We ran r2SCAN-D4/SMD//B3LYP-D4 on the aqueous cleavage of the Si-O bond of Si-OH at a bridgehead of the cage Si(OSiH2O)3SiH (a cluster model of SiO2) by OH⁻ (3 additional explicit water molecules, 1 M etchant, associative mechanism) (remark: this method missed its lab check; the change with temperature is unreliable) and found that its log10 of the reaction rate per bond in 1/s from the Eyring equation at 80 °C with 1 M etchant is 3.0.

We ran DLPNO-CCSD(T)/CBS//B3LYP-D4 plus ωB97M-V/SMD solvation on NH$_2$O⁻-induced Si–Si cleavage of SiH$_2$(OH)-SiH$_3$ in water (cluster model for Si) (3 additional explicit water molecules, 1 M etchant, associative mechanism) (remark: this method missed its lab check; the change with temperature is unreliable) and found that its log10 of the reaction rate per bond in 1/s from the Eyring equation at 80 °C with 1 M etchant is 7.9.